Na2Li2Ca4SbAsP2 in Pm
functional: DFT (LDA)
remark: doubtful: it includes the strain energy of another functional's geometry
mixing energy relative to NaLiCa2AsP and NaLiCa2SbP in the Pm structure: 1.658 meV/atom